Calculated properties

[MACE-MPA-0+D3(BJ) (machine-learned potential)] trigonal Hg2 Mg1 S8 Zn5 (P3m1), Al incorporated on the Zn sublattice (site 4 of 5), site fraction 1/15: substitution energy = -0.51 eV
[SevenNet-l3i5+D3(BJ) (machine-learned potential)] Cd3HgSe4 (Pmn21), Bi substituting for Se (site 1 of 3), 1 in 16: substitution energy = 1.76 eV
[PET-OMat-S (machine-learned potential)] chalcopyrite copper aluminum selenide (I-42d), Li incorporated on the Al sublattice, site fraction 1/8: substitution energy = 0.43 eV
[LDA] tetragonal Cd2 Hg2 Mg1 S5 (I-4m2), Al incorporated on the Mg sublattice, site fraction 1/5 (remark: doubtful: it includes the strain energy of another functional's geometry): substitution energy = 1.11 eV
[PET-OMat-S (machine-learned potential)] hexagonal As1 Bi1 K4 Na2 (P-6m2), Se incorporated on the Bi sublattice, site fraction 1/4: substitution energy = -1.49 eV
[r2SCAN] rhombohedral As4 Ga4 In1 N1 (R3m), Al incorporated on the Ga sublattice (site 1 of 4), site fraction 1/16: substitution energy = -0.33 eV
[PBEsol] Sr2SnO4 (Cmce), Na substituting for Sr, 1 in 8: substitution energy = 4.63 eV
[PET-OMat-S (machine-learned potential)] Cd2SSe (Pm), Cu substituting for Cd (site 1 of 6), 1 in 12: substitution energy = 1.32 eV
[optB88-vdW] tetragonal zircon bismuth vanadium tetraoxide, Mg incorporated on the Bi sublattice, site fraction 1/6 (remark: doubtful: it includes the strain energy of another functional's geometry): substitution energy = -0.76 eV
[r2SCAN+rVV10] monoclinic ordered Sn0.2Si0.8 (C2/c), As incorporated on the Si sublattice (site 2 of 4), site fraction 1/24 (remark: doubtful): substitution energy = 0.16 eV
[SevenNet-0 (machine-learned potential)] trigonal C4 Si2 Ta1 Ti5 (P-3m1), Hf incorporated on the Ti sublattice (site 1 of 3), site fraction 1/20: substitution energy = -0.10 eV
[HSE06] mitrofanovite Pt3Te4, S incorporated on the Te sublattice (site 1 of 2), site fraction 1/16 (remark: doubtful: it includes the strain energy of another functional's geometry): substitution energy = 0.51 eV